Calculated properties

free-standing (110) slab of polar orthorhombic (Pca21) Hf₀.₅Zr₀.₅O₂ with 8 cation layers, polar c axis, layer-by-layer Hf/Zr ordering, 2 adsorbed H₂O per face per 37 Å² surface unit cell | one-shot HSE06 on r²SCAN+rVV10 orbitals and geometries (remark: not checked against measurements; sensitive to the arrangement of H) | Δ(E_vac − E_VBM) relative to the bare film (bulk VBM, mean of the two faces): 0.59 eV
hydrogen interstitial (H_i) in a-In-Ga-Zn-O with In:Ga:Zn = 4:1:1, site average | HSE06 (relaxed in HSE06) (remark: a learned potential made the glass; not checked against measurements; in r2SCAN it would probably ionise first at some sites) | E_a,min of a single metal-to-metal H hop, q = -1: 0.88 eV
Si vacancy with added 2 H near the interface of SiO2 on the polar faces of 4H-SiC, 4H-SiC(0001) Si-face/SiO₂, interface no. 1, 3.2 Å on the semiconductor side | HSE06 (remark: one site in one model; this method missed its lab check) | E(-1/-2) − E_V in terms of the 4H-SiC valence band edge: 2.03 eV
amorphous hydrogenated silicon carbide (a-SiC:H) containing 42 at.% hydrogen (Si₄₀C₄₄H₆₀ model), reaction Si-Si + H2O → Si-OH + H-Si of one molecule with one Si-Si bond, at one 2.39 Å bond picked for a low transition state, with the attacked Si bonded to 2 C and 2 Si, and the leaving Si to 1 H, 2 C and 1 Si at angles of 98°, 116° and 116° to the bond | transition-state theory on r²SCAN+rVV10 (remark: not checked against measurements; the glass is a bond-switching model; no tunnelling or back reaction) | log10(A/s⁻¹) at 25 °C (ZPE term included in A): 12.5 | log10 of the rate constant in s⁻¹ from the pre-reaction complex at 400 °C: 0.2 | log₁₀ k_eff (effective rate per bond in s⁻¹, equilibrium with 1 bar gas, 400 °C): -4.9 | log10(A/s⁻¹) at 400 °C (ZPE term included in A): 11.5 | log10 of the rate constant in s⁻¹ from the pre-reaction complex at 900 °C: 4.6 | log₁₀ k_eff (effective rate per bond in s⁻¹, equilibrium with 1 bar gas, 900 °C): -0.7
CF adsorbed on bare RuAl(110), coverage 1.00 per nm², reacted: split into C (on Al and Ru) and F (on Al and Ru), 1 C-F bond opened | RPBE (remark: the same calculation in r2SCAN+rVV10 missed its lab check; other products may be lower) | reactive adsorption energy relative to the gas-phase molecule (negative = exothermic): -5.52 eV
adsorbed N atom on the bare (110) surface of RuO₂, surface coverage 0.85 /nm² | rev-vdW-DF2 (remark: at best metastable, as a reacted form is lower in r2SCAN+rVV10) | min. d(N–Ru), adsorbate N to surface Ru: 1.62 angstrom
single Ru_Al defect 4.7 Å beneath the Al-terminated (001) surface of θ-CuAl₂ | r²SCAN+rVV10 on rescaled rev-vdW-DF2 geometries (remark: the same calculation in rev-vdW-DF2 missed its lab check on pure metals) | substitutional formation energy E_form (Ru supplied by solid ruthenium, Al removed to solid aluminum): -0.25 eV
amorphous HfO₂ surface with an OH density of 6.7 nm⁻², reaction [C5H9O2]* + HfCp(NMe2)3 → NMe2* + [C5H9O2]Hf(C5H5)(NMe2)2* (HfCp(NMe2)3 = (cyclopentadienyl)tris(dimethylamido)hafnium) at a full inhibitor layer of pivalic acid (bound by tBuCOOH + OH* → C5H9O2* + H2O; 3.3 per nm²), less one molecule per cell,, 1.19 nm² surface unit cell, gas-phase pressure of 10 Pa | transition-state theory on HSE06-D3(BJ)//r²SCAN+rVV10 (remark: not checked against measurements; a product has no bond to the surface, and might desorb; an unconfirmed saddle; one patch of a glass that a learned potential made; with estimated vibrations) | log10(k_rev/s⁻¹) at 250 °C: -5.1
dissociation of adsorbed O₂ into 2 O adatoms on Ru(0001) with C₂H₅ preadsorbed at 2.9 nm⁻², simulation cell of 1.02 nm² in the surface plane | harmonic transition-state theory on r²SCAN+rVV10//rev-vdW-DF2 (remark: the same calculation in rev-vdW-DF2 missed its lab check on clean surfaces' barriers; the layer rearranges into a higher form than its reference, and a lower one may exist; the search may have missed a lower arrangement of the layer; no saddle, as the path falls straight to the products) | log10(k_rev/s⁻¹) at 300 °C, per site at unit coverages: -24.4
surface reaction CH₃CHC(CH)CHCHCH_ads → CHCHCHCCH_ads + CH₃CH_ads on CoSi₂(111), Si termination | harmonic transition-state theory on optB88-vdW//rev-vdW-DF2 (remark: the same calculation in rev-vdW-DF2 missed its lab check on barriers) | lg(k_fwd/s⁻¹) at 200 °C: 3.2 | lg(k_fwd/s⁻¹) at 300 °C: 5.0 | lg(k_fwd/s⁻¹) at 400 °C: 6.3 | log10(k_rev/s⁻¹) at 300 °C, per site at unit coverages: 4.3
amorphous Si₄₄O₆₆ cell representing SiOₓ at x = 1.5, one H2 molecule, in the ring of 7 Si and 7 O forming one cell's limiting constriction, whose centre lies 2.29 Å from the nearest atom of the undistorted network, shortest contact 2.36 Å for H···O | r²SCAN on r²SCAN+rVV10 geometries (remark: not checked against measurements; the glass is a bond-switching model) | bottleneck energy of the easiest permeation path through the glass, relative to the permeant in vacuum: 0.39 eV | migration barrier from the lowest-energy site to the highest saddle point on the most favorable path through the glass: 0.44 eV
Mn at the Σ3 (112)[1-10] symmetric tilt grain boundary in bcc Mo, substituting on the most open Mo site, one solute atom per 0.73 nm² | r2SCAN (remark: this method missed its lab check) | E_seg vs. substitutional solute in bulk Mo (E_seg < 0: segregation favored): -0.02 eV
SiCl₂I₂* on Si-terminated TiSi₂(021) (C49 phase, cell with a < c < b) | rev-vdW-DF2 | minimum bond length from adsorbed-species iodine to surface silicon: 2.91 angstrom | minimum bond length from adsorbed-species iodine to surface titanium: 2.96 angstrom | largest Cl-Si bond length inside the adsorbate: 2.08 angstrom | largest Si-I bond length inside the adsorbate: 2.65 angstrom
diamond cubic Si [Fd3̄m], H substitutional | DD-RSH-CAM (remark: this method missed its lab check) | most positive stable charge: 1 e
Pt(111) without adsorbates, one impact of a neutral 4 eV Xe atom, incidence angle 45° from the surface normal, impact parameters 1.61 and 1.20 Å to two top-layer Pt atoms, slab at 0 K | r²SCAN molecular dynamics (remark: one trajectory, not a mean) | maximum penetration depth of Xe below the topmost surface atom (negative if above it): -2.06 angstrom | distance of closest approach between the projectile and any Pt atom: 2.38 angstrom | max. recoil KE of any Pt slab atom: 0.35 eV
Ti(CH₃)Cl₂* -> Ti(CH₃)Cl* + Cl* on γ-TiAl(110) with Al termination | rev-vdW-DF2 (remark: this method puts whole depositions too far uphill) | energy of reaction with all species adsorbed separately: 0.36 eV
Si–O scission by HF₂⁻(aq) in SiF₃-OPO(OH)₂ (PSG cluster model), associative attack at 1 molar etchant, with 3 more water molecules included explicitly | ωB97M-V/C-PCM//B3LYP-D4 (remark: this method missed its lab check) | ΔG‡(25 °C, largest rise from reactants or any earlier minimum): 34.7 kJ mol⁻¹ | per-bond log10 TST rate (rate in s⁻¹) for 1 M etchant at T = 25 °C: 6.7
the aqueous cleavage of the Si-O bond of Si(NH2)2(OH)-OSiH3 (a cluster model of silicon oxynitride) by H3PO4, 3 further explicit waters, etchant at 1 mol/L, associative path | ωB97M-V/SMD//B3LYP-D4 (remark: this method missed its lab check) | reactant-complex free energy at 25 °C, referenced to the free reactants: -10.2 kJ mol⁻¹ | ΔG_TS1 vs. isolated reactants (Si–O bond making plus 3 H transfers, T = 25 °C): 11.1 kJ mol⁻¹ | Gibbs energy change from the separated reactants to the first intermediate (adduct) at 25 °C: -30.7 kJ mol⁻¹ | ΔG(TS2, 2 H transfers) vs. separated reactants at 25 °C: -13.8 kJ mol⁻¹ | relative Gibbs energy of the adduct INT2 (25 °C, separated reactants as zero): -56.4 kJ mol⁻¹ | Gibbs free energy of TS3 (Si-O bond formation) relative to the separated reactants at 25 °C: -27.8 kJ mol⁻¹
amorphous Al2O3 with 7.2 OH per nm², bis(dimethylamino)dimethylsilane adsorbed, 1.11 nm² cell | HSE06-D3(BJ)//r²SCAN+rVV10 (remark: not checked against measurements; one patch of a glass that a learned potential made; the slab has a lower form) | non-dissociative adsorption energy (negative if bound): -1.40 eV
coherent, periodic (111) multilayer of perovskite-phase SrTiO₃ and BaTiO₃, alternating layers 3 and 1 cation planes thick, mechanically free | LDA (remark: not checked against measurements) | energy measured from the phase-separated perovskites 0.75 SrTiO₃ + 0.25 BaTiO₃: 26.3 meV per formula unit
wurtzite AlN with Ca on 8.33% of the cation sites and Ti on 8.33% of the cation sites, (0001) film at -2% biaxial strain, one quasi-random Al40Ca4Ti4N48 cell | r²SCAN+rVV10 | volume/cation: 21.43 Å3 | ratio of the c to the a lattice parameter: 1.635 | average internal parameter u: 0.3788 | mean in-plane stress (tensile positive): -8.3 GPa
tetragonal La₃V₂N₆ [I4/mmm], relaxed using the r2SCAN functional | LAK + Boltzmann transport with a constant relaxation time (remark: the same calculation in r2SCAN missed its lab check on Hall coefficients for a constant mean free path; so anisotropic that a polycrystal's value can lie far from the mean) | ordinary R_H at 295 K (H ∥ a, low-field limit, negative if electron-like): -4.93 ×10⁻¹⁰ m³/C | low-field ordinary R_H (295 K, H ∥ c): -9.16 ×10⁻¹⁰ m³/C | directional mean of the ordinary Hall coefficient for ω_cτ ≪ 1 at 295 K (R_H < 0 for electrons): -6.34 ×10⁻¹⁰ m³/C
monoclinic InGaZnO₄ [P2/m], Zn-on-Ga antisite, cation-ordered structure, total magnetic moment 2 μB for q = +1 and 1 μB for q = 0, metastable configuration at q = +1 | DD-r²SCAN + one-dimensional multiphonon theory with HSE06 coupling (remark: from an extrapolated curve; near or past the s-wave limit, so it only shows fast capture; such values missed their lab check badly, and real capture can be far faster) | direct MPE hole capture cross section at room temperature (initial charge 0): 2.7e-14 cm²
IrSi [Pnma], jump of one host Ir atom into a neighboring Ir vacancy, 2.83 Å jump with fractional vector -0.5, 0, 0.09 | RPBE + a wind-force scattering model (remark: the same calculation in r2SCAN missed its lab check; the crystal distorts easily, so it may depend on the cell; may depend on the cell's size; another atom leaves its site on the way; its sign is often wrong in transition metals) | wind effective charge–resistivity product K for current along the hop direction (negative if the atom is pushed with the electrons): -320 μΩ-cm